V_O + F near the Al2O3/Al0.25Ga0.75N(0001) interface, 1.1 Å into the amorphous Al2O3 from interface 2, the N face, (000-1), of Al0.25Ga0.75N against Al2O3; hybrid DFT (HSE06) (remark: one site in one model; the defect moves or rebonds away from this site; not checked against measurements); F binding energy (positive if bound) relative to interstitial F 5.2 Å into amorphous Al2O3, Fermi level at mid-gap of Al0.25Ga0.75N 3.17 eV; binding energy of F relative to an interstitial F 5.2 Å into the amorphous Al2O3, EF at the conduction-band minimum of Al0.25Ga0.75N (positive = bound) -0.54 eV